Computed values

I2NbO4Ta (P21/m)
functional: r2SCAN
density: 6.19 g/cm3
signed distance to the hull of all other phases (positive above): 10 meV atom⁻¹
crystal binding energy relative to isolated atoms: 5.78 eV/atom

Mn2Rh5CuSb2 (manganese rhodium copper antimonide) (R3m)
functional: r2SCAN
density: 10.41 g/cm3
crystal binding energy relative to isolated atoms: 4.68 eV/atom
DOS at the Fermi level: 0.39 per eV per atom